Computed values

| Compound | Symmetry | Method | Result |
|---|---|---|---|
| orthorhombic ZrTiNi | Pnma, orthorhombic | r2SCAN | E_form -0.3 eV/atom |
| orthorhombic Mg₂Pd₃Pt | Cmmm, orthorhombic | r2SCAN | average volume per atom 15 Å³/atom |
| SnGe2O4 | P42/mbc | r2SCAN | mean Sn Bader volume 9.8 Å³; mean Ge Bader volume 20.2 Å³; mean O Bader volume 13.8 Å³ |
| cubic Sr₃Pt₄Al₄ | I4̄3m, cubic | r2SCAN | position of the reflectivity dip 440 nm; reflectance at the dip 42 % |